{"compound": "Sc₂SSe₂", "space_group": "#71", "method": "PET-MAD-S 1.6+D3(BJ) (machine-learned potential)", "VRH shear modulus G [GPa]": 39.19, "Hill-averaged Young's modulus [GPa]": 94.58, "Voigt-Reuss-Hill Poisson ratio ν_VRH": 0.207, "v_L (polycrystal) [km s⁻¹]": 5.088, "transverse acoustic velocity v_T in polycrystalline form [km s⁻¹]": 3.093, "Debye temperature from elastic constants [K]": 359.3}
{"compound": "Ni₃PtAs₈", "space_group": "#148", "method": "SevenNet-l3i5 (machine-learned potential)", "VRH shear modulus G [GPa]": 40.67, "Hill-averaged Young's modulus [GPa]": 110.0, "maximum zone-centre phonon frequency ω_max of the modelled cell [cm⁻¹]": 254.4, "PtAs₂–NiAs₂ mixing energy (Pa3̄ endmembers as reference) [meV per atom]": -0.542, "Voigt-Reuss-Hill Poisson ratio ν_VRH": 0.352, "v_L (polycrystal) [km s⁻¹]": 4.717}